Calculations on substitutionally Ce-doped Zn2SnO4 (P4122) (6.25% of Zn sites, 1.5×10²¹ cm⁻³) (periodic array of neutral dopants, site beside 4 O, at the undoped r2SCAN lattice, site symmetry 2, no spin-orbit coupling) with HSE06 on r²SCAN geometries (remark: this method missed its lab check) yield a calculated change in the band gap on doping (between the host-like band edges) of 0.003 eV.

Calculations on rutile-phase GeO2 (space group P42/mnm) with 3.12% of the O atoms replaced by F (2.2×10²¹ cm⁻³) (periodic array of neutral dopants, at the undoped r2SCAN lattice, no spin-orbit coupling) with HSE06 on r²SCAN geometries (remark: this method missed its lab check) yield a calculated change in the band gap on doping (between the host-like band edges) of -0.269 eV.

With TASK on r²SCAN geometries, we obtain for I-doped ZnTe (F-43m, 5.6×10²⁰ cm⁻³, 3.12% of Te sites substituted) (periodic array of neutral dopants, at the undoped r2SCAN+rVV10 lattice, no spin-orbit coupling) (remark: the same calculation in HSE06 missed its lab check) a calculated change in the band gap on doping (between the host-like band edges) of -0.023 eV.

Calculations on γ-InSe (R3m) doped with As on 6.25% of the Se sites (1.1×10²¹ cm⁻³) (bulk layered crystal, periodic array of neutral dopants, site beside 3 In (in its layer's lower half, along z), at the undoped r2SCAN+rVV10 lattice, site symmetry 3m, no spin-orbit coupling) with r²SCAN on r²SCAN+rVV10 geometries (remark: the same calculation in HSE06 missed its lab check; another form is close in energy, and other methods may prefer it) yield a calculated change in the band gap on doping (between the host-like band edges) of -0.132 eV.

With HSE06 on r²SCAN geometries, we obtain for MgZnO2 (Pmc21) with Cl on 3.12% of the O sites (1.3×10²¹ cm⁻³) (ordered alloy, periodic array of neutral dopants, site beside 2 Mg and 2 Zn, at the undoped r2SCAN lattice, site symmetry m, no spin-orbit coupling) (remark: this method missed its lab check; another form is close in energy, and other methods may prefer it) a calculated change in the band gap on doping (between the host-like band edges) of -0.075 eV.

With LAK on r²SCAN geometries, we obtain for Zr-doped InP (F-43m, 6.1×10²⁰ cm⁻³, 3.12% of In sites substituted) (periodic array of neutral dopants, at the undoped r2SCAN+rVV10 lattice, site symmetry -42m, no spin-orbit coupling) (remark: the same calculation in HSE06 missed its lab check; another form is close in energy, and other methods may prefer it; other states lie between the host-like edges) a calculated change in the band gap on doping (between the host-like band edges) of 0.139 eV.

Calculations on GaAlAs2 (P-4m2) with Si on 6.25% of the Al sites (6.8×10²⁰ cm⁻³) (ordered alloy, periodic array of neutral dopants, at the undoped r2SCAN lattice, no spin-orbit coupling) with LAK on r²SCAN geometries (remark: the same calculation in HSE06 missed its lab check) yield a calculated change in the band gap on doping (between the host-like band edges) of -0.024 eV.

With HSE06 on r²SCAN geometries, we obtain for 3C-SiC:S (F-43m, [S] = 1.5×10²¹ cm⁻³, 3.12% of C sites) (periodic array of neutral dopants, at the undoped r2SCAN lattice, no spin-orbit coupling) (remark: this method missed its lab check) a calculated change in the band gap on doping (between the host-like band edges) of -0.133 eV.